Ti<sub>3</sub>AlN (space group Cmcm, no. 63) by DFT-r2SCAN => volumetric mass density 4.44 g/cm3, E<sub>compound</sub> − E<sub>competing</sub> phases -26 meV/atom, atomization energy per atom 5.57 eV/atom, N(E<sub>F</sub>) 0.55 per eV per atom
Ag<sub>2</sub>CdGeSe<sub>4</sub> (space group Pc, no. 7) by r²SCAN+rVV10 => volumetric mass density 5.73 g/cm3, E<sub>compound</sub> − E<sub>competing</sub> phases 7 meV/atom, atomization energy per atom 3.17 eV/atom
Pd2Te3S (space group P63/mmc), no spin by r²SCAN+rVV10 => volumetric mass density 7.61 g/cm3, atomization energy per atom 3.55 eV/atom, N(E<sub>F</sub>) 0.587 per eV per atom
CsBa<sub>3</sub>Si<sub>4</sub> (space group P2<sub>1</sub>/m, no. 11) by r²SCAN+rVV10 => volumetric mass density 4.21 g/cm3, E<sub>compound</sub> − E<sub>competing</sub> phases 70 meV/atom, atomization energy per atom 3.74 eV/atom, N(E<sub>F</sub>) 0.39 per eV per atom
Y<sub>3</sub>Cu<sub>2</sub>Al<sub>9</sub> (space group Immm, no. 71) by DFT-r2SCAN => volumetric mass density 4.13 g/cm3, E<sub>compound</sub> − E<sub>competing</sub> phases 26 meV/atom, atomization energy per atom 4.20 eV/atom, N(E<sub>F</sub>) 0.26 per eV per atom
Al<sub>3</sub>VO<sub>6</sub> (space group R3, no. 146) by DFT-r2SCAN => volumetric mass density 4.24 g/cm3, E<sub>compound</sub> − E<sub>competing</sub> phases 42 meV/atom, atomization energy per atom 6.35 eV/atom
HfMo2O8 (space group R-3) by DFT-r2SCAN => volumetric mass density 3.95 g/cm3, E<sub>compound</sub> − E<sub>competing</sub> phases 55 meV/atom, atomization energy per atom 6.16 eV/atom
Y<sub>2</sub>(CO<sub>3</sub>)<sub>3</sub> (space group Amm2, no. 38) by DFT-r2SCAN => volumetric mass density 3.23 g/cm3, E<sub>compound</sub> − E<sub>competing</sub> phases 30 meV/atom, atomization energy per atom 6.43 eV/atom
TiZnGa<sub>14</sub>As<sub>16</sub> (space group R3m, no. 160) by DFT-r2SCAN => volumetric mass density 5.19 g/cm3, E<sub>compound</sub> − E<sub>competing</sub> phases 48 meV/atom, atomization energy per atom 3.30 eV/atom
ZrTaN<sub>3</sub> (space group Cmcm, no. 63) by DFT-PBEsol => volumetric mass density 9.50 g/cm3, E<sub>compound</sub> − E<sub>competing</sub> phases -34 meV/atom, N(E<sub>F</sub>) 0.06 per eV per atom
CoTeSe (space group Pbca, no. 61) by DFT-r2SCAN => volumetric mass density 7.48 g/cm3, atomization energy per atom 3.39 eV/atom, N(E<sub>F</sub>) 0.25 per eV per atom
La6Ac2O10NF (space group P2/m), no spin by DFT-r2SCAN => volumetric mass density 7.17 g/cm3, atomization energy per atom 6.73 eV/atom